triclinic In₄AlGa₇P₆As₆ (P1, No. 1) / PET-OMAD-S+D3(BJ) (machine-learned potential) / formation energy -0.23 eV per atom
tetragonal Tl₂PtCl₄Br₂ (I4/mmm, No. 139) / r²SCAN+SOC (remark: doubtful: it includes the strain energy of another functional's geometry) / formation energy -0.89 eV per atom